First-principles data

formula & space group & method & result \\
\hline
UBiLiS₄ & Imma, no. 74 & r²SCAN+rVV10 & energy above hull 27 meV/atom; cohesive energy 4.45 eV/atom; density 5.35 g/cm³; formation energy with spin-orbit coupling -1.188 eV/atom \\
AlSc₃Se₆ & Cmc2₁, no. 36 & r²SCAN & energy above hull 105 meV/atom; cohesive energy 4.72 eV/atom; density 4.58 g/cm³ \\
UK₃O₄ & P2/c, no. 13 & HSE & theoretical band gap 3.71 eV \\
PdDyGe & Imm2, no. 44 & r²SCAN & elastic constant (C44) 47.6 GPa; elastic constant (C55) 60.8 GPa; elastic constant (C66) 45.7 GPa \\